Formula & System & Theory & Remark & Result \\
\hline
Hf on Ti's site in amorphous Ti42C17N41 & mean over sites & RPBE on r2SCAN geometries & not checked against measurements; a learned potential made the glass; sites were chosen for an easy hop of the host's atom & vacancy-mediated migration barrier into an adjacent Ti vacancy 1.09 eV \\
W on Ti's site in amorphous TiSi & mean over sites & RPBE on r2SCAN geometries & not checked against measurements; a learned potential made the glass; sites were chosen for an easy hop of the host's atom & vacancy-mediated migration barrier into an adjacent Ti vacancy 1.15 eV \\
Zr_Ti in a-Ti$_{42}$C$_{17}$N$_{41}$ & site-averaged & RPBE on r2SCAN geometries & not checked against measurements; a learned potential made the glass; sites were chosen for an easy hop of the host's atom & vacancy-mediated migration barrier into an adjacent Ti vacancy 0.97 eV \\
Au_Ti in a-Ti$_{42}$C$_{17}$N$_{41}$ & site-averaged & r²SCAN & not checked against measurements; a learned potential made the glass; some hops don't start from their lowest state; only 2 sites gave a value; sites were chosen for an easy hop of the host's atom & vacancy-mediated migration barrier into an adjacent Ti vacancy 0.19 eV \\
Ag on Ti's site in amorphous Ti38B25N37 & mean over sites & RPBE on r2SCAN geometries & not checked against measurements; a learned potential made the glass; only 1 site gave a value; sites were chosen for an easy hop of the host's atom & vacancy-mediated migration barrier into an adjacent Ti vacancy 0.26 eV; vacancy-assisted diffusion activation energy measured from the Ti self-diffusion value (difference of migration barriers, less the binding to the vacancy) -0.86 eV \\
Al_Ti in a-TiN & site-averaged & r²SCAN & not checked against measurements; a learned potential made the glass; some hops don't start from their lowest state; sites were chosen for an easy hop of the host's atom & vacancy-mediated migration barrier into an adjacent Ti vacancy 0.55 eV \\